Calculated properties

compound & theory & remark & result \\
\hline
amorphous Ge43S40Te17 & r2SCAN+rVV10 & a learned potential made the glass & cv (harmonic, 500 K) 0.368 J/g·K; cv (harmonic, 600 K) 0.371 J/g·K \\
melt-quenched amorphous Zr0.93Al0.07O1.965 & r2SCAN+rVV10 & a learned potential made the glass & gravimetric density 5.416 g/cm^3; Young's modulus 143.756 GPa; average number of nearest neighbors per cation 6.475; mean nearest-neighbour bond distance 2.117 Å; formation energy E_f -3.640 eV atom⁻¹ \\
melt-quenched amorphous Si0.67B0.33O1.835 & r2SCAN+rVV10 & a learned potential made the glass & site-averaged B Born charge 2.21 e; site-averaged O Born charge -1.57 e; site-averaged Si Born charge 3.25 e \\
melt-quenched amorphous Al0.46Lu0.38Hf0.16O1.58 & r2SCAN+rVV10 & a learned potential made the glass & cv (harmonic, 100 K) 0.141 J/g·K; cv (harmonic, 150 K) 0.212 J/g·K; cv (harmonic, 200 K) 0.271 J/g·K; cv (harmonic, 250 K) 0.316 J/g·K; cv (harmonic, 300 K) 0.351 J/g·K; cv (harmonic, 400 K) 0.397 J/g·K \\
melt-quenched amorphous Hf0.67Zr0.25Zn0.08O1.92 & r2SCAN+rVV10 & a learned potential made the glass; this method failed its lab check; its conductivities tend to be low & κAF at 100 K 0.427 W m-1 K-1; κAF at 150 K 0.591 W m-1 K-1; κAF at 200 K 0.714 W m-1 K-1; κAF at 250 K 0.802 W m-1 K-1; κAF at 400 K 0.943 W m-1 K-1; κAF at 500 K 0.986 W m-1 K-1 \\
melt-quenched amorphous Hf0.48Al0.28Si0.24O1.86 & r2SCAN+rVV10 & a learned potential made the glass & cv (harmonic, 100 K) 0.141 J/g·K; cv (harmonic, 150 K) 0.220 J/g·K; cv (harmonic, 200 K) 0.285 J/g·K; cv (harmonic, 250 K) 0.337 J/g·K; cv (harmonic, 300 K) 0.377 J/g·K; cv (harmonic, 400 K) 0.433 J/g·K \\
a-Ca0.59Zr0.2Ti0.16P0.05 & r2SCAN & a learned potential made the glass; the alloy has partly unmixed; this method failed its lab check & sum of electronic and vibrational thermal conductivities at 300 K 4.97 W m-1 K-1; ke (T = 300 K) 4.57 W m-1 K-1; phononic thermal conductivity kph at 300 K 0.40 W m-1 K-1 \\
melt-quenched amorphous SiAlOxNy (Si:Al = 80:20, O:N = 52:48) & r2SCAN+rVV10 & a learned potential made the glass; this method failed its lab check; its conductivities tend to be low & κAF at 100 K 0.468 W m-1 K-1; κAF at 150 K 0.728 W m-1 K-1; κAF at 200 K 0.925 W m-1 K-1; κAF at 250 K 1.07 W m-1 K-1; κAF at 400 K 1.33 W m-1 K-1; κAF at 500 K 1.42 W m-1 K-1 \\